With HSE, we obtain for an aluminum atom occupying a sulfur lattice site (site 4 of 8) in AsS<sub>2</sub> in P2<sub>1</sub>, no. 4 (1 in 16) a calculated widest gap near the Fermi level of 0.895 eV and a calculated gap between filled and empty levels of 0.000 eV.

With r²SCAN+D3(BJ), we obtain for a neutral Li interstitial in TeSe2 in C2 (24-atom cell, Te-rich) a formation energy of -0.83 eV.